Calculated properties

At the hybrid DFT (HSE06) level, YScSe2 (R3m, No. 160) shows a density of electronic states g(E) within roughly 0.4 eV on either side of the Fermi level of 0.309 states/eV per atom. According to r2SCAN+D3(BJ)-ATM, a neutral Zr-on-Hf antisite in Hf3Zr7Ga3Sb3 (P-62m) (32-atom cell) has a density of electronic states g(E) within roughly 0.4 eV on either side of the Fermi level of 0.544 states/eV per atom. At the optB88-vdW level, HfTiAsP (P-6m2) shows a density of electronic states g(E) within roughly 0.4 eV on either side of the Fermi level of 0.356 states/eV per atom. At the DFT (PBEsol) level, a neutral Ga vacancy (site 2 of 3) in La2PdNi3Ga4 (P-4m2) (30-atom cell) shows a density of electronic states g(E) within roughly 0.4 eV on either side of the Fermi level of 0.772 states/eV per atom. According to vdW-DF, Mn3Fe5 (R-3m, No. 166) (remark: not the ground state; doubtful) has a density of electronic states g(E) within roughly 0.4 eV on either side of the Fermi level of 1.590 states/eV per atom. According to DFT (PBEsol), a neutral vacant Zn site (next to 12 Zn) in Zn7Al (C2/m, No. 12) (32 atoms per supercell) has a density of electronic states g(E) within roughly 0.4 eV on either side of the Fermi level of 0.325 states/eV per atom. At the DFT (r2SCAN) level, substitutional Zr on the Bi site in NiPtBi2O8 (P2/m, No. 10) (site fraction 1/4) shows a density of electronic states g(E) within roughly 0.4 eV on either side of the Fermi level of 0.292 states/eV per atom, a spin polarisation near the Fermi level of 13.83 %, a total spin magnetic moment of the cell of 3.162 Bohr magnetons and a largest on-site spin moment of 1.332 Bohr magnetons. At the DFT (PBEsol) level, a neutral vacant Ti site in MgTiFe4 (F-43m, No. 216) (24 atoms per supercell) (remark: doubtful) shows a density of electronic states g(E) within roughly 0.4 eV on either side of the Fermi level of 0.925 states/eV per atom, a spin polarisation near the Fermi level of -3.03 %, a total spin magnetic moment of the cell of 22.13 Bohr magnetons and a largest on-site spin moment of 1.619 Bohr magnetons. At the N12 level, substitutional Nb on the Hf site (13-fold site) in Hf6RhSn2 (P-62m, No. 189) (site fraction 1/18) shows a density of electronic states g(E) within roughly 0.4 eV on either side of the Fermi level of 0.779 states/eV per atom. At the r2SCAN+SOC level, a neutral Cu vacancy in SrCu4As2 (P42/mnm) (28-atom cell) shows a density of electronic states g(E) within roughly 0.4 eV on either side of the Fermi level of 0.236 states/eV per atom. At the DFT (PBEsol) level, Ta2WTiC4 (Cmmm, No. 65) shows a density of electronic states g(E) within roughly 0.4 eV on either side of the Fermi level of 0.330 states/eV per atom. According to DFT (r2SCAN), substitutional Cd on the Cu site in RhNiCuZn (F-43m, No. 216) (site fraction 1/8) has a density of electronic states g(E) within roughly 0.4 eV on either side of the Fermi level of 1.108 states/eV per atom.